Computed values

Within PBEsol, an O dopant on a N site (ON) (site 1 of 2) in In1 N3 Ti4 (P63/mmc, hexagonal) (dopant: O, 16.7%) is found to have a calculated highest occupied to lowest unoccupied eigenvalue gap of 0.000 eV.